a-InGaZnO (In:Ga:Zn = 1:2:1), H atom (neighbours Ga at 1.61 Å (which has 3 O); nearest O at 2.55 and 2.64 Å) at an O vacancy holding one H (charge 0; as H on metal; the missing O was bonded to 1 In and 2 Ga; nearest metals Ga at 1.9 Å, In at 2.6 Å, Ga at 2.7 Å, In at 3.0 Å and In at 3.6 Å) | HSE06 on r2SCAN geometries (remark: not checked against measurements; a learned potential made the glass; this form is never the stable one in HSE06) | isotropic ¹H HFCC: 23.9 MHz | principal value of A(¹H) with the smallest magnitude: 18.5 MHz | A_mid(¹H) (hyperfine principal value of intermediate magnitude): 18.7 MHz | principal value of A(¹H) with the largest magnitude: 34.5 MHz
C adatom on free-standing monolayer 2H-WSe2 | HSE06 hybrid DFT (remark: the same atoms are lower as another defect; not checked against measurements) | formation energy when neutral (from graphite): 6.17 eV